HSE06 on r²SCAN geometries gives an In atom (bonded to 5 O; 3.16 Å from the defect) at an O vacancy holding two H (charge +2; as one H on metal and a hydroxyl; the missing O was bonded to 3 In and 1 Ga; nearest metals Ga at 1.9 Å, In at 2.3 Å, In at 2.4 Å, In at 2.6 Å and In at 3.5 Å) in low-density a-InGaZnO4 (ρ = 5.53 g/cm³) (remark: such values missed their lab check, which had only other elements; a learned potential made the glass; includes a lasting rearrangement of the glass) a ¹¹⁵In NQCC (C_Q) of 382 MHz.